Computed values

DFT-PBEsol run on single B adatom on clean Ge(100)-p(2×2) with buckled dimers (remark: the same calculation in r2SCAN+rVV10 missed its lab check on barriers; the adatom is metastable, as it's lower once it enters or rearranges the surface; it may sink or react before it hops) finished: hopping diffusion barrier E_hop along the next-easiest direction after the easiest = 0.612 eV
r²SCAN+rVV10 run on lone Ru adatom on a single pseudomorphic Ru layer supported on W(110) (remark: not checked against measurements; a lower route may have been missed; it may sink or react before it hops; the slab's magnetism may be an artefact; the clean slab's structure differs between functionals; the added element's arrangement is assumed) finished: hopping diffusion barrier E_hop along the next-easiest direction after the easiest = 1.179 eV, energy barrier for the exchange mechanism with a surface atom = 0.250 eV